With PBEsol, we obtain for Cu2SiO4 in I-42d, no. 122 (remark: without LO-TO splitting) a highest-frequency Γ mode without LO–TO splitting of 846 cm-1. Calculations on Cd2MgCaSe4 in P2/m, no. 10 with r2SCAN yield a lowest zone-center optical phonon frequency (negative if imaginary) of 38.91 cm-1. With r2SCAN+D3(BJ), we obtain for SnH3Cl in Cmc2_1, no. 36 (at 4 GPa) a lowest zone-center optical phonon frequency (negative if imaginary) of 36.18 cm-1. Calculations on SrBeAsH in P3m1, no. 156 with PBEsol yield an electron band mass of 0.70 m₀. Calculations on ordered Ba0.5Sr0.5Cu2O2 in I-4m2, no. 119 with AM05 yield a mixing enthalpy with respect to I41/amd BaCu2O2 and I41/amd SrCu2O2 of 6.898 meV/atom. With HSE06, we obtain for Li2SiTe3 in Cc, no. 9 a computed minimum direct energy gap of 2.476 eV. With PBEsol, we obtain for PbGe12Si3 in P3m1, no. 156 (remark: without LO-TO splitting) a highest-frequency Γ mode without LO–TO splitting of 386 cm-1. With r2SCAN, we obtain for Rb2Na2TiSe4 in C222, no. 21 a direction-averaged optical dielectric constant of 3.444 and a static refractive index n(0) averaged over directions of 1.856. Calculations on BeZnTe2 in P-4m2, no. 115 with PBEsol yield a formation enthalpy of -0.36 eV per atom. With PET-MAD-S 1.6 (machine-learned potential), we obtain for ordered Sc2Se2.5S0.5 in Fdd2, no. 43 a formation enthalpy of -2.02 eV per atom. With HSE06, we obtain for W8Al3C in P422, no. 89 a DOS near E_F (about ±0.4 eV) of 0.426 states/eV per atom. Calculations on Sc2AgAl in P4/mmm (on the lattice of Sc2CuAl) with LAK yield a DOS near E_F (about ±0.2 eV) of 0.532 states/eV per atom and a Fermi velocity averaged over the Fermi surface of 3.899 10⁵ m/s. Calculations on ZrTiOSe in P-6m2, no. 187 with r2SCAN yield a V/N of 14.7 Å3/atom. With HSE06, we obtain for Li3TaS4 in P-43m, no. 215 a computed energy band gap of 3.95 eV. Calculations on ZrZnCu4 in F-43m, no. 216 with r2SCAN+rVV10 yield a formation enthalpy of -0.18 eV per atom. Calculations on InSbSeTe2 in C2/m, no. 12 (+3% uniaxial strain along [010], other dimensions held) with rVV10 yield a mean nearest-neighbour (NN) spacing of 2.906 Å, a distance from selenium to the closest atom in its first coordination shell of 2.838 Å and a first-shell Se bond distance (max.) of 3.304 Å.